- orthorhombic LuSeCl (Pmmn, orthorhombic): rev-vdW-DF2 Voigt–Reuss–Hill shear modulus 15.84 GPa, isotropic Young's modulus in the Voigt–Reuss–Hill (VRH) scheme 40.03 GPa, polycrystalline Poisson's ratio ν (Hill average) 0.263